{"compound": "Cu3 Sb1 Se4", "space_group": "P-43m", "method": "r2SCAN", "energy of formation [eV/atom]": -0.23, "experiment": "Cu3 Sb1 Se4 (I-42m): formation enthalpy = -178.6 kJ/mol, or -0.2314 eV/atom (298 K, EMF)"}
{"compound": "Mn8 O48 Sb1 Te8 Y7", "space_group": "P-1", "method": "r2SCAN+U", "energy of formation [eV/atom]": -2.17}
{"compound": "Si1 Ta1 Ti1", "space_group": "Fddd", "method": "r2SCAN", "bulk modulus [GPa]": 190}
{"compound": "cesium lead iodide dibromide", "space_group": "Pnma", "method": "r2SCAN", "bulk modulus [GPa]": 14}
{"compound": "Al8 Gd1 Sr3", "space_group": "R3m", "method": "r2SCAN+rVV10", "remark": "the magnetic order is undecided", "largest atomic moment [μB]": 7.28, "magnetisation [T]": 0.00, "size of the spin polarisation at Fermi level [%]": 0.00, "lead of parallel spins over the best other order [meV per magnetic atom]": -3}
{"compound": "Er4Pd3Cu", "space_group": "Im-3m", "system": "(111) surface", "method": "r2SCAN", "surface energy [J/m2]": 1.33}
{"compound": "Ba1 Ge2 Ni2", "space_group": "I4/mmm", "system": "(001) facet", "method": "r2SCAN", "adsorption energy of F by r2SCAN [eV]": -2.445}
{"compound": "Ac2 Ru1", "space_group": "Pnma", "method": "r2SCAN", "density [g/cm³]": 8.47, "energy above competing phases [meV/atom]": -24, "cohesive energy [eV/atom]": 4.66, "states at Fermi level [per eV per atom]": 0.35}
{"compound": "Se4 Te1 Y5", "space_group": "C2/m", "method": "r2SCAN+rVV10", "shear modulus [GPa]": 35, "Young's modulus [GPa]": 92}
{"compound": "L12 Pd3Au", "space_group": "Pm-3m", "method": "r2SCAN", "shear modulus [GPa]": 48, "Young's modulus [GPa]": 131}
{"compound": "α-lanthanum metaborate", "method": "r2SCAN", "density [g/cm³]": 4.21, "energy above competing phases [meV/atom]": 5, "cohesive energy [eV/atom]": 6.90, "experiment": "density = 4.219 g/cm³ (single crystal, calculated from X-ray cell)"}
{"compound": "Co4 Na1 O8", "space_group": "R-3m", "method": "r2SCAN", "density [g/cm³]": 4.26, "energy above competing phases [meV/atom]": 34, "cohesive energy [eV/atom]": 4.55}